DFT results

compound & space group & theory & result \\
\hline
Na2ZnSe2 & Ibam & r²SCAN+rVV10 & bulk modulus 32 GPa \\
Na2BeB6 & P4/mmm & PBE & cell volume per atom 12.3 Å^3/atom \\
monoclinic RbMnO₂ & C2/c, monoclinic & r²SCAN+U & formation energy from the elements -1.84 eV per atom \\
RbKFeCl5 & Pmmm & r²SCAN+U & magnetic moment 0.00 μ_B/atom \\